First-principles data

## MgZnGeS4 (I-4)
DFT (r2SCAN) results
energy above the lowest-energy combination of other phases: 49 meV/atom
cohesive energy per atom: 3.58 eV atom⁻¹

## SrAu5Hg (I-4m2)
DFT (r2SCAN) results
remark: with spin-orbit coupling
energy above the lowest-energy combination of other phases: 45 meV/atom

## AgAu3In4Te8 (P1)
r²SCAN+rVV10 results
remark: with spin-orbit coupling
energy above the lowest-energy combination of other phases: 42 meV/atom

## Ta3Te2 (I4/mmm)
r²SCAN+D4 results
remark: with spin-orbit coupling
energy above the lowest-energy combination of other phases: 32 meV/atom

## Bi3Cd5O12 (P-62m)
DFT (r2SCAN) results
remark: with spin-orbit coupling
energy above the lowest-energy combination of other phases: 51 meV/atom

## CdAlBiTe (R3m)
HSE06+D3 results
remark: with spin-orbit coupling
energy above the lowest-energy combination of other phases: 57 meV/atom

## Mn7As10O18Cl8 (P-1)
r²SCAN+U+rVV10 results
energy above the lowest-energy combination of other phases: -2 meV/atom

## B2 CeHg
DFT (r2SCAN) results
energy above the lowest-energy combination of other phases: 100 meV/atom
cohesive energy per atom: 2.61 eV atom⁻¹

## Y17Bi6GaO36 (P1)
r²SCANh results
remark: with spin-orbit coupling
energy above the lowest-energy combination of other phases: 128 meV/atom

## Sr2Bi2O2S3 (C2/m)
DFT (r2SCAN) results
remark: with spin-orbit coupling
energy above the lowest-energy combination of other phases: 52 meV/atom

## TaGe2 (P6222)
DFT (r2SCAN) results
remark: with spin-orbit coupling
energy above the lowest-energy combination of other phases: 33 meV/atom

## MgTlAs (P4/nmm)
optB86b-vdW results
remark: with spin-orbit coupling
energy above the lowest-energy combination of other phases: 55 meV/atom

## Pb8CrTi7O24 (Pm-3m)
hybrid DFT (HSE06) results
remark: with spin-orbit coupling
energy above the lowest-energy combination of other phases: 76 meV/atom

## SrPt2Bi2 (P21/m)
DFT (r2SCAN) results
remark: with spin-orbit coupling
energy above the lowest-energy combination of other phases: 43 meV/atom

## YTe2 (P4/nmm)
r²SCAN+rVV10 results
remark: with spin-orbit coupling
energy above the lowest-energy combination of other phases: 41 meV/atom

## MgIn2Te4 (I-4)
r²SCAN+rVV10 results
energy above the lowest-energy combination of other phases: -11 meV/atom

## ErBi3O6 (R-3)
hybrid DFT (HSE06) results
remark: with spin-orbit coupling
energy above the lowest-energy combination of other phases: 73 meV/atom

## LaC2IO6 (C2/c)
r²SCAN+rVV10 results
energy above the lowest-energy combination of other phases: 101 meV/atom
cohesive energy per atom: 5.68 eV atom⁻¹

## CaZnBi2 (P4/nmm)
r²SCAN+rVV10 results
remark: with spin-orbit coupling
energy above the lowest-energy combination of other phases: 54 meV/atom

## Y16Bi15CoO48 (P1)
DFT (r2SCAN) results
remark: with spin-orbit coupling
energy above the lowest-energy combination of other phases: 89 meV/atom

## HgAs (P-3m1)
optB86b-vdW results
remark: with spin-orbit coupling
energy above the lowest-energy combination of other phases: 61 meV/atom

## rhombohedral BiAlO3 (R3c)
r²SCAN+rVV10 results
remark: with spin-orbit coupling
energy above the lowest-energy combination of other phases: 37 meV/atom

## Al2BiSb (I-42d)
r²SCAN+rVV10 results
remark: with spin-orbit coupling
energy above the lowest-energy combination of other phases: 34 meV/atom

## Li3BiTe3 (R-3)
r²SCAN+rVV10 results
remark: with spin-orbit coupling
energy above the lowest-energy combination of other phases: 76 meV/atom

## BiSbTeSe2 (R3m)
rev-vdW-DF2 results
energy above the lowest-energy combination of other phases: 18 meV/atom

## Sr7PbNb16O32 (Cm)
r²SCANh results
remark: with spin-orbit coupling
energy above the lowest-energy combination of other phases: 32 meV/atom